{"compound": "chalcopyrite-type ZnGeP2", "method": "DFT-r2SCAN", "density [g/cm³]": 4.17, "ΔE vs. competing phases [meV atom⁻¹]": -42, "atomization energy per atom [eV atom⁻¹]": 3.32, "experiment": "density 4.17 g/cm³ (chalcopyrite)"}
{"compound": "Hf2ZrTa4Nb8", "space_group": "I4/m", "method": "DFT-r2SCAN", "enthalpy of formation [eV atom⁻¹]": 0.0}
{"compound": "CaPt3O6", "space_group": "No. 12", "method": "DFT-r2SCAN", "enthalpy of formation [eV atom⁻¹]": -1.0}
{"compound": "SrCu2Si2", "space_group": "No. 139", "method": "DFT-r2SCAN", "computed E_gap [eV]": 0.0}
{"compound": "C2H4B7N7", "space_group": "No. 6", "method": "r²SCAN, static, by perturbation theory", "static SHG d_max (parallel polarizations) [pm/V]": 10.56, "powder average of the second-order non-linear coefficient d at zero frequency [pm/V]": 7.28}
{"compound": "Zn2SiS2", "space_group": "No. 44", "method": "DFT-r2SCAN", "cell volume per atom [Å³/atom]": 20}
{"compound": "CdZnS2", "space_group": "No. 122", "method": "DD-RSH-CAM with spin-orbit coupling", "computed E_gap [eV]": 3.2}
{"compound": "Pt3Bi2S2", "space_group": "No. 199", "method": "DFT-r2SCAN", "elastic shear modulus [GPa]": 13, "Young's modulus E [GPa]": 36}